First-principles data

Crystal  Symmetry  System  Method  Remark  Result
GaScTe3  P3m1, trigonal  -  DFT-LDA  -  volume 30.1 Å³ per atom
Co2Ni  Cm, monoclinic  -  DFT-LDA  -  average DOS within approximately ±0.2 eV of the Fermi level 0.958 states/eV per atom; spin polarization near EF -68.80 %; maximum local spin moment 1.700 μB
CaO6PbRu2  I-42m, tetragonal  -1% uniaxial strain along [100]  DFT (PBE)  -  volume 12.1 Å³ per atom
titanium orthosilicate  P63mc, hexagonal  +1% biaxial strain in the (0001) plane, other dimensions held  r2SCAN meta-GGA  -  calculated lowest direct band-gap energy E_dir 4.462 eV
N4Nb2TaTi  P4/mmm, tetragonal  -  DFT (PBE)  -  average DOS within approximately ±0.2 eV of the Fermi level 0.451 states/eV per atom
CGeSi2  P-4m2, tetragonal  +1% biaxial strain in the (001) plane  DFT-LDA  -  volume 14.9 Å³ per atom
WO3  Cmcm  -2% uniaxial strain along [100]  DFT (PBE)  without LO-TO splitting  ω_max(Γ) 966 cm-1
WNiAl10  P312  -  PET-OMat-S (machine-learned potential)  -  lowest optical phonon frequency at Γ (imaginary shown as negative) 74.19 cm-1